DFT results

formula & symmetry & system & method & result \\
\hline
Bi$_{3}$NiO$_{6}$ & P2$_{1}$/c & - & r²SCAN+U+rVV10 & calculated minimum direct band gap 0.43 eV \\
Hf$_{2}$NiO$_{6}$Sr & Pmn2$_{1}$ & - & r²SCAN+U & calculated minimum direct band gap 2.53 eV \\
Se$_{2}$SnSr & P4/mmm & - & hybrid DFT (HSE06) & calculated minimum direct band gap 0.28 eV \\
iron(III) oxide bromide (FeOBr) & Pca2$_{1}$ & - & r²SCAN+U+rVV10 & calculated minimum direct band gap 1.78 eV \\
RbCoO2 & Pna21 & - & DFT (r2SCAN) & calculated minimum direct band gap 0.58 eV \\
V5S8 & C2/m & - & hybrid DFT (HSE06) & calculated minimum direct band gap 1.10 eV \\
BiF$_{6}$KTl & P31c & - & hybrid DFT (HSE06) & calculated minimum direct band gap 4.09 eV; bandgap calculated with spin–orbit coupling (SOC) 3.96 eV \\
MgO$_{5}$Zr$_{2}$ & Cmcm & - & hybrid DFT (HSE06) & calculated minimum direct band gap 6.16 eV \\
CoLi$_{2}$N & Immm & - & DFT (r2SCAN) & calculated minimum direct band gap 0.22 eV \\
FeMg$_{3}$O$_{20}$Ru$_{3}$Sb$_{2}$Te & Cmm2 & - & hybrid DFT (HSE06) & calculated minimum direct band gap 0.98 eV \\
Ni$_{7}$O$_{8}$ & C2/m & - & r²SCAN+U & calculated minimum direct band gap 0.16 eV \\
BiO$_{6}$OsTi & P2$_{1}$ & - & hybrid DFT (HSE06) & calculated minimum direct band gap 2.10 eV; density 7.81 g/cm^3; energy relative to the most stable decomposition products 78 meV atom⁻¹ \\
AuIrO$_{4}$ & C2/c & - & DFT (r2SCAN) & calculated minimum direct band gap 0.29 eV \\
CdTe$_{5}$Zn$_{4}$ & I-4m2 & - & hybrid DFT (HSE06) & calculated minimum direct band gap 2.01 eV \\
HfInTe$_{5}$Y & Pnma & - & r²SCAN+rVV10 & calculated minimum direct band gap 0.68 eV \\
BaF$_{6}$MgV & P312 & - & r²SCAN+U & calculated minimum direct band gap 2.45 eV \\
CuK$_{2}$O$_{4}$Ti & P-4n2 & - & hybrid DFT (HSE06) & calculated minimum direct band gap 3.75 eV \\
LuO$_{19}$Ta$_{7}$ & P-6c2 & - & hybrid DFT (HSE06) & calculated minimum direct band gap 4.89 eV; density 8.78 g/cm^3; energy relative to the most stable decomposition products 4 meV atom⁻¹ \\
C$_{2}$O$_{6}$Ta & P-1 & - & r²SCAN+rVV10 & calculated minimum direct band gap 3.59 eV \\
STe$_{2}$ & Fdd2 & - & r²SCAN+rVV10 & calculated minimum direct band gap 1.05 eV \\
GeLa$_{2}$MgO$_{6}$ & P-1 & - & hybrid DFT (HSE06) & calculated minimum direct band gap 5.33 eV \\
CaH$_{6}$RuSr & F-43m & - & hybrid DFT (HSE06) & calculated minimum direct band gap 3.78 eV \\
RbLiCl2 & Cmcm & - & r²SCAN0 & calculated minimum direct band gap 7.65 eV; density 2.55 g/cm^3; energy relative to the most stable decomposition products -4 meV atom⁻¹ \\
BC$_{3}$K$_{2}$N$_{3}$ & Fdd2 & - & hybrid DFT (HSE06) & calculated minimum direct band gap 3.44 eV \\
C$_{14}$H$_{6}$N$_{6}$Se & P-1 & - & hybrid DFT (HSE06) & calculated minimum direct band gap 1.14 eV \\
bromine(V) oxide (Br$_{2}$O$_{5}$) & P2$_{1}$/c & - & hybrid DFT (HSE06) & calculated minimum direct band gap 3.73 eV \\
NbSbO5 & P-1 & no spin & r²SCAN+rVV10 & calculated minimum direct band gap 3.24 eV \\
AlCoS$_{3}$ & Pnma & - & hybrid DFT (HSE06) & calculated minimum direct band gap 2.44 eV \\
Cu$_{2}$O$_{6}$RuW & C2/m & - & DFT (r2SCAN) & calculated minimum direct band gap 0.50 eV \\
Mn$_{2}$O$_{4}$V & Cm & - & r²SCAN+U & calculated minimum direct band gap 0.35 eV \\
cupric selenate (CuSeO$_{4}$) & Pnma & - & r²SCAN+U+rVV10 & calculated minimum direct band gap 2.34 eV \\
HfO$_{5}$Pd$_{2}$ & P2$_{1}$ & - & DFT (r2SCAN) & calculated minimum direct band gap 0.41 eV \\